Calculated properties

PBE0+D4 predicts that ordered Mg<sub>0.6</sub>Zn<sub>0.4</sub>O (R-3m) (-3% uniaxial strain along [1-100]) has a theoretical minimum direct band gap of 4.956 eV.
DFT-HSE06 predicts that tetragonal ZrO<sub>2</sub> (-1.2% biaxial strain in the (001) plane) has a theoretical band-gap energy of 5.84 eV. Experiment gives unstrained ZrO2 (tetragonal, P42/nmc) a band gap of 5.8 eV.
MACE-MPA-0+D3(BJ) (machine-learned potential) gives In<sub>4</sub>ZnCdO<sub>8</sub> (F-43m) an isotropic aggregate V<sub>P</sub> of 5.498 km/s, a transverse wave speed c<sub>T</sub> in a polycrystalline solid of 2.697 km/s and a Debye temperature from elastic wave velocities of 377.9 K.
DFT-PBE predicts that FeMnSr<sub>2</sub>O<sub>6</sub> (Fm-3m) has a magnetic moment of 0.70 μB/atom.